Q: What does r2SCAN meta-GGA give for the three-layer (111) twin lamella in boron phosphide (BP) (F$\bar{4}$3m) (both faces combined, in a supercell with a 55 Å repeat) (remark: not checked against measurements)?
A: The calculated E$_{g}$ without the fault is 1.410 eV.

Q: What does RPBE-D3//r2SCAN+rVV10 give for Ta(NMe2)5 adsorbed on α-quartz SiO2(0001) with 9.7 geminal silanols per nm² (non-dissociative adsorption, θ = 0.70 nm⁻²) (remark: the same calculation in r2SCAN+rVV10 missed its lab check)?
A: The adsorption energy, negative when adsorption is favourable is -0.66 eV.

Task: estimate the r2SCAN+rVV10 result for Zr(NEtMe)4 adsorbed on bare Ru(0001) (non-dissociative adsorption, θ = 0.63 nm⁻²).
Answer: surface deformation energy 0.58 eV, adsorbate deformation energy 1.52 eV, adsorbate-slab interaction energy, excluding deformation energies -6.25 eV and nonlocal dispersion contribution to the adsorption energy -1.75 eV

Q: What does r2SCAN meta-GGA give for a P$_{i}$ center in diamond-cubic germanium (Fd$\bar{3}$m) (q = +1)?
A: The distance between P and its 6th closest Ge neighbour is 3.26 Å and the k$_{stretch}$(P–Ge) for the 6th nearest Ge is 0.3 eV/Å².

Q: What does DD-PBE0 on HSE06 geometries give for the Pt$_{Si}$-C$_{i}$ associate in c-silicon (charge -1, spin 1/2, about Cs symmetry, nucleus: Si with 4 Si at 2.33 to 2.37 Å, 3.29 Å from the atom with the most spin, mean of 2 alike)?
A: The spin density integrated over the atom's Voronoi cell is 0.041 electrons.

Q: What does r2SCAN on HSE06 geometries give for the Si$_{Ga}$-V$_{Zn}$ associate in IGZO (InGaZnO$_{4}$) (P2/m) (Ga and Zn ordered in rows, charge 0, spin 1/2, about C1 symmetry, nucleus: O with 3 In at 2.09 to 2.10 Å, 3.07 Å from the atom with the most spin) (remark: this charge is never the stable one)?
A: The ¹⁷O NQCC is 2.92 MHz and the spin density integrated over the atom's Voronoi cell is 0.063 electrons.

Task: estimate the ωB97M-V//ωB97X-D3(BJ) result for the electron-induced dipolar dissociation of gaseous C$_{3}$H$_{8}$ into C$_{2}$H$_{5}$⁺ and CH$_{3}$⁻ (parent molecule: propane) (remark: not checked against measurements).
Answer: minimum energy thermochemically required for the reaction at 0 K 11.71 eV

Task: estimate the optB88-vdW//rev-vdW-DF2 result for the dissociation of adsorbed OOH into adsorbed O$_{2}$ and H on Rh(111) (remark: the same calculation in rev-vdW-DF2 missed its lab check; a bond is so stretched that an adsorbate may be little more than its pieces; the barrier may be far too high, as the path may not begin at the reactant's lowest pose; only an estimate, as no saddle converged).
Answer: activation barrier relative to the adsorbed reactant 0.45 eV

Q: What does PBE0-D3(BJ) on r2SCAN+rVV10 geometries give for the reaction Si-N + H2S → Si-SH + H-N of one molecule with one Si-N bond in amorphous Si3N4 (at one 1.82 Å bond picked for a low transition state, with the attacked Si bonded to 4 N, and the leaving N to 3 Si at angles of 90° and 134° to the bond) (remark: a learned potential made the glass; the highest of 2 saddles)?
A: The calculated gamma-point energy gap of the simulation cell at the TS geometry is 5.28 eV.

Q: What does harmonic transition-state theory on RPBE//rev-vdW-DF2 give for the reaction Mo(acac)* + O* → Mo(CH3C(O)CHC(CH2)O)* + OH* on Mo(321) (acac: acetylacetonate) (remark: the barrier may be too low, as DFT didn't follow the whole path)?
A: The log10 k$_{fwd}$ (s⁻¹ per site, unit coverages) at 200 °C is 1.8, the log10 k$_{fwd}$ (s⁻¹ per site, unit coverages) at 300 °C is 3.7, the log10 k$_{fwd}$ (s⁻¹ per site, unit coverages) at 400 °C is 5.0 and the log10 of the reverse rate constant in s⁻¹ at 300 °C, per site at unit coverages is 4.4.

Q: What does DFT (PBEsol) give for the hcp Ru(0001) / 15 atomic planes of N-terminated rock-salt TiN(111) / hcp Ru(0001) junction (bottom layer first, near-coincidence cell with 9, 7 and 9 surface unit cells, strain no more than 1.6%, twist angles between neighbouring crystals' close-packed directions θ$_{1}$ = 19°, θ$_{2}$ = 19°) (remark: the same calculation in r2SCAN missed its lab check; an idealized interface)?
A: The interfacial adhesion energy of the top Ru on TiN is 3.19 J m⁻².

Task: estimate the r2SCAN meta-GGA result for a B$_{i}$ center in polar orthorhombic hafnium oxide (Pca2$_{1}$) (in the most stable geometry along its diffusion pathway) (remark: a rival form or path lies close; not checked against measurements).
Answer: relaxation volume at charge +3, Fermi level at the top of the valence band 8.9 Å3 and charge-state +3 relaxation volume, Fermi level pinned to the conduction band edge 14.2 Å3

Q: What does LDA on PBEsol geometries give for amorphous Cu$_{80}$O$_{20}$ (a-Cu$_{80}$O$_{20}$) (prepared by the melt-quenching technique) (remark: a learned potential made the glass)?
A: The electronic density of states at the Fermi energy is 0.28 states/(eV atom).

Q: What does r2SCAN meta-GGA give for the coincidence interface of Ru(0001) with N-terminated wurtzite AlN(000-1) (4:3 coincidence cell, rotation angle 30°, AlN strained by 0.5% and 0.5%) (remark: an idealized interface)?
A: The lowest formation energy of an interfacial Ru vacancy (against bulk Ru) is 1.07 eV and the lowest formation energy of an interfacial Ru interstitial (against bulk Ru) is 5.45 eV.

Q: What does B3LYP-D4/C-PCM give for the second transition state in the aqueous oxidation of the Si-H bond of Si(SiH3)3-H (a cluster model of silicon) by H2O2 with NH3 (3 further explicit waters, etchant at 1 mol/L, its parts already together, multistep oxidation; at this point: H-O forms, Si-H breaks and O-O breaks)?
A: The Si–H distance to the leaving group is 1.581 Å and the imaginary-mode frequency ν$_{i}$ (magnitude) is 656 1/cm.

Q: What does PBEsol + Boltzmann transport with a constant mean free path give for TiCr$_{2}$ (Fd$\bar{3}$m) (r²SCAN geometry) (remark: not checked against measurements)?
A: The [ρ(B) − ρ(0)]/ρ(0) (orbital, B ⊥ J, mean of three axes, Bλ = 100 T nm) is 0.62 %, the [ρ(B) − ρ(0)]/ρ(0) (orbital, B ⊥ J, mean of three axes, Bλ = 1000 T nm) is 24 %, the relative resistivity change from orbital motion in a longitudinal magnetic field, averaged over three axes at Bℓ = 100 T nm is 0.097 % and the relative resistivity change from orbital motion in a longitudinal magnetic field, averaged over three axes at Bℓ = 1000 T nm is 3.9 %.

Q: What does r2SCAN-D4//ωB97X-D3(BJ) give for the gas-phase dissociative ionization e⁻ + Ni(CO)2(PH3) → Ni(CO)2 + PH3⁺ + 2 e⁻ (remark: not checked against measurements)?
A: The minimum energy thermochemically required for the reaction at 0 K is 11.00 eV.

Q: What does rev-vdW-DF2 give for Al(Me-amd)(C2H5)2 adsorbed on Al/Co-terminated CoAl(110) (Me-amd: N,N'-dimethylacetamidinate) (remark: this method missed its lab check)?
A: The surface binding energy of the adsorbate, E$_{b}$ (negative if bound) is -1.93 eV and the formation energy ΔE$_{f}$ with respect to solid aluminum and gaseous CH$_{4}$, NH$_{3}$ and H$_{2}$ is 4.21 eV.

Q: What does r2SCAN+rVV10 give for single Pt adatom on a free-standing h-BN monolayer containing a single N vacancy (at its adsorption site for approach from above) (remark: this method missed its lab check)?
A: The height relative to the layer mid-plane (negative below) is 1.51 Å.